Simulation summary

| Compound | Space group | Method | Shear modulus [GPa] | Young's modulus [GPa] | Poisson ratio | Density [g/cm³] | Hydrostatic bulk modulus [GPa] | Universal anisotropy index | expt. |
|---|---|---|---|---|---|---|---|---|---|
| HfV6Sn6 | P6/mmm | DFT-r2SCAN | 85.4 | 205 | 0.20 | 8.41 | 113 | 0.05 | - |
| AlMg4Sc5 | P4/mmm, no. 123 | DFT-r2SCAN | 32.5 | 81.7 | 0.26 | 2.59 | 56.3 | 5.1 | - |
| bismuth scandate | R3c, no. 161 | DFT-r2SCAN | 42.5 | 109 | 0.28 | 7.27 | 80.7 | 1.4 | - |
| Ir2Si | Fm-3m, no. 225 | DFT-r2SCAN | 71.9 | 199 | 0.38 | 15.5 | 277 | 2.5 | Ir2Si (Pnma): density 17.066 g/cm³ (X-ray) |
| LaMnRhP2 | I-4m2 | DFT-r2SCAN | 40.1 | 106 | 0.32 | 6.67 | 96.4 | 0.88 | - |
| AlRhSc | Pnma, no. 62 | DFT-r2SCAN | 38.7 | 106 | 0.36 | 5.72 | 129 | 0.38 | - |
| yttrium carbonate | I213, no. 199 | DFT-r2SCAN | 31.0 | 81.0 | 0.30 | 3.13 | 68.9 | 1.8 | - |
| GeVTe3 | P-1, no. 2 | r²SCAN+rVV10 | 17.2 | 42.8 | 0.24 | 5.97 | 22.1 | 2.4 | - |
| RhRuY2 | P4/mmm, no. 123 | DFT-r2SCAN | 47.3 | 125 | 0.32 | 8.05 | 118 | 0.25 | - |
| Sn4SbSe7 | Cm | r²SCAN+rVV10 | 16.7 | 43.0 | 0.29 | 5.90 | 31.6 | 1.2 | - |
| Ir2ZrCa | P4/mmm, no. 123 | DFT-r2SCAN | 58.5 | 152 | 0.30 | 11.4 | 129 | 0.04 | - |
| ZrTi5 | C2/c | DFT-r2SCAN | 55.9 | 142 | 0.27 | 5.03 | 99.8 | 0.24 | - |
| BaFeSi4O10 | P21212 | r²SCAN+U | 32.9 | 82.7 | 0.26 | 3.41 | 54.8 | 1.3 | BaFeSi4O10 (gillespite I (tetragonal), P4/ncc): bulk modulus 62 GPa (single crystal, isothermal, static compression); BaFeSi4O10 (gillespite, P4/ncc): density 3.33 g/cm³ |
| Co3TiP4O16 | Pm, no. 6 | r²SCAN+U | 51.2 | 121 | 0.18 | 3.68 | 63.6 | 0.35 | - |
| epsilon-nickel nitride | - | DFT-r2SCAN | 79.4 | 213 | 0.34 | 8.22 | 222 | 0.09 | Ni3N (hexagonal, P6322): density 7.66 g/cm³ |
| Mn3CrSc2 | C2, no. 5 | DFT-r2SCAN | 47.7 | 114 | 0.20 | 4.83 | 63.1 | 0.25 | - |
| MgZrWO6 | P42nm | DFT-r2SCAN | 89.8 | 231 | 0.29 | 6.28 | 179 | 1.2 | - |
| EuOI | P4/nmm | r²SCAN+rVV10 | 19.6 | 49.2 | 0.25 | 6.67 | 24.6 | 2.5 | - |
| delafossite silver chromite | - | r²SCAN+U | 49.7 | 135 | 0.36 | 6.63 | 158 | 5.9 | density 6850 kg/m³, or 6.85 g/cm³ |
| BiAlLa14 | P4/mmm, no. 123 | DFT-r2SCAN | 20.5 | 50.1 | 0.22 | 6.52 | 29.7 | 0.75 | - |
| Gd3Zn11 | Immm | DFT-r2SCAN | 39.8 | 103 | 0.29 | 7.98 | 81.9 | 1.3 | - |
| TaY2B6 | P6/mmm, no. 191 | DFT-r2SCAN | 178 | 412 | 0.16 | 7.17 | 201 | 0.19 | - |
| Pd2HoGe | Pnma, no. 62 | DFT-r2SCAN | 47.4 | 127 | 0.34 | 10.4 | 130 | 0.19 | - |
| Ag8Al2Sn | C2/m | DFT-r2SCAN | 25.2 | 69.7 | 0.38 | 8.99 | 99.3 | 3.4 | - |